bixbyite In2O3, complex of substitutional N on the O site and substitutional Ti on the In site, charge +1, spin 1/2, on the In site with 6 O at a mean 2.19 Å, about C1 symmetry, nucleus: In with 6 O at 2.11 to 2.27 Å, 4.18 Å from the atom with the most spin
functional: HSE06
remark: this charge is never the stable one
NQCC of ¹¹⁵In: 139 MHz
η: 0.87
spin-up minus spin-down electron count in the atom's Voronoi cell: 0.000 electrons
site-projected net spin of s character (PAW sphere): -0.001 electrons
integrated d spin density inside the atomic PAW sphere: 0.001 electrons